First-principles data

PET-OMat-S (machine-learned potential) run on CuSn2Sb3 [Cm, #8] finished: volume = 33 Å³ per atom
DFT-PBEsol run on SrPr2Sc2O7 [I4/mmm, #139] finished: density of states within about 0.4 eV of the Fermi level = 0.938 states/eV per atom, spin polarisation near the Fermi level = 99.93 %, largest spin moment on one atom = 1.887 μB